PBEsol at r²SCAN's lattice predicts that Na on Ga's site in β-Ga2O3 in C2/m (charge -2, at a 6-fold site of Ga, Cs symmetry) has a shortest defect bond length d_Na-O from a single-k-point calculation in the 80-site supercell of 2.108 Å.